First-principles data

## pristine Co(0001) compared to a-SiO2 with a surface OH density of 4.1 per nm², initial uptake of HfCl4 after the inhibitor bis(dimethylamino)dimethylsilane (100 Pa; a layer with a one-molecule gap in each cell wherever it stays, which leaves Co(0001) with none), precursor at 10 Pa
transition-state theory on optB88-vdW//r2SCAN+rVV10 (no better than guessing on published processes) results
remark: r2SCAN+rVV10 missed its lab check on sticking probabilities; first steps on ideal surfaces, not a film's selectivity; one patch of a glass that a learned potential made; the slab has a lower form; this approach missed its lab check on selectivity; uptake on Co(0001) may be too high; uptake on SiO2 may be too high
log10 of the uptake rate on Co(0001) over that on SiO2 (150 °C): 0.1
log10 of the uptake rate on Co(0001) over that on SiO2 (250 °C): 0.5